Simulation summary

According to HSE06, a vacancy on the Ga sublattice next to a H interstitial defect in wurtzite GaN [P6₃mc] (N↑ − N↓ equivalent to 1 μB at q = +1 and 2 μB at q = 0) (remark: the spin is unsure; may be a broken-symmetry spin state; other motions may carry the capture; such barriers missed their lab check, and real ones can be far lower) has a Marcus capture barrier (electron capture at charge +1) of 1.87 eV.

According to HISS, a Ni substitutional on Hf in monoclinic HfO₂ [P2₁/c] (N↑ − N↓ equivalent to 2 μB at q = 0 and 1 μB at q = -1) (remark: the spin is unsure; a lower electronic state was found; the host also self-traps holes; such barriers missed their lab check, and real ones can be far lower) has a Marcus capture barrier (hole capture at charge -1) of 0.00 eV.

At the r2SCAN level, Sn on Si's site next to a vacancy of O in alpha-quartz SiO2 [P3221] (net spin 1 μB at charge +1 and 0 μB at charge 0) (remark: one charge is never the lowest (negative U); one vibration describes it poorly; from an extrapolated curve; such barriers missed their lab check, and real ones can be far lower) shows a Marcus capture barrier (electron capture at charge +1) of 1.56 eV, a classical capture barrier from the configuration-coordinate curves (hole capture at charge 0) of 0.22 eV and a Marcus capture barrier (hole capture at charge 0) of 0.12 eV.

According to HISS, Ga on P's site in zinc-blende InP [F-43m] (net spin 3 μB at charge +1 and 2 μB at charge 0) (remark: the same atoms are lower as another defect; the spin is unsure; such barriers missed their lab check, and real ones can be far lower) has a Marcus capture barrier (electron capture at charge +1) of 0.48 eV, a classical capture barrier from the configuration-coordinate curves (hole capture at charge 0) of 0.13 eV and a Marcus capture barrier (hole capture at charge 0) of 0.07 eV.

According to HSE06, interstitial Zn in diamond-cubic Ge [Fd-3m] (net spin 1 μB at charge +1 and 0 μB at charge 0) (remark: such barriers missed their lab check, and real ones can be far lower) has a Marcus capture barrier (electron capture at charge +1) of 2.48 eV.

At the r2SCAN level, a Pd substitutional in diamond cubic Si (N↑ − N↓ equivalent to 1 μB at q = +1 and 0 μB at q = 0) (remark: the spin is unsure; other motions may carry the capture; such barriers missed their lab check, and real ones can be far lower) shows a Marcus capture barrier (electron capture at charge +1) of 0.35 eV.

According to HSE06, a Pd substitutional on Si in β-Si₃N₄ [P6₃/m] (N↑ − N↓ equivalent to 2 μB at q = -2 and 1 μB at q = -3) (remark: one vibration describes it poorly; such barriers missed their lab check, and real ones can be far lower) has a Marcus capture barrier (hole capture at charge -3) of 1.64 eV.

At the HISS level, a W substitutional on Hf in ordered Hf₀.₅Zr₀.₅O₂ [Pc] (N↑ − N↓ equivalent to 2 μB at q = -2 and 1 μB at q = -3) (remark: one charge is never the lowest (negative U); from an extrapolated curve; such barriers missed their lab check, and real ones can be far lower) shows a Marcus capture barrier (electron capture at charge -2) of 0.13 eV.

At the DD-r2SCAN level, a B interstitial defect in 4H-SiC (M_tot = 0 μ_B at q = +3, M_tot = 1 μ_B at q = +2, metastable state at q = +3) (remark: such barriers missed their lab check, and real ones can be far lower) shows a Marcus capture barrier (electron capture at charge +3) of 2.07 eV, a classical capture barrier from the configuration-coordinate curves (hole capture at charge +2) of 0.04 eV and a Marcus capture barrier (hole capture at charge +2) of 0.04 eV.

According to DD-r2SCAN, B on Al's site in wurtzite AlN [P63mc] (net spin 1 μB at charge +1 and 0 μB at charge 0) (remark: from an extrapolated curve; such barriers missed their lab check, and real ones can be far lower) has a Marcus capture barrier (electron capture at charge +1) of 1.91 eV, a classical capture barrier from the configuration-coordinate curves (hole capture at charge 0) of 0.16 eV and a Marcus capture barrier (hole capture at charge 0) of 0.05 eV.

According to HISS, interstitial O in alpha-Al2O3 [R-3c] (net spin 1 μB at charge +1 and 0 μB at charge 0) (remark: the carrier changes its orbital on the way; such barriers missed their lab check, and real ones can be far lower) has a Marcus capture barrier (hole capture at charge 0) of 0.00 eV.

At the DD-r2SCAN level, a Pd substitutional on Si in zincblende Si₀.₅Ge₀.₅ [F-43m] (ordered-alloy cell, N↑ − N↓ equivalent to 1 μB with defect charge +1 and 0 μB with defect charge 0) (remark: the same atoms are lower as another defect; the spin is unsure; such barriers missed their lab check, and real ones can be far lower) shows a Marcus capture barrier (electron capture at charge +1) of 1.19 eV and a Marcus capture barrier (hole capture at charge 0) of 0.04 eV.

According to HISS, a vacancy on the O sublattice in monoclinic ZrO₂ [P2₁/c] (O site with Zr coordination number 3 and average bond distance 2.09 Å, supercell moment 0 μB for charge +2, 1 μB for charge +1) (remark: such barriers missed their lab check, and real ones can be far lower) has a Marcus capture barrier (electron capture at charge +2) of 0.08 eV.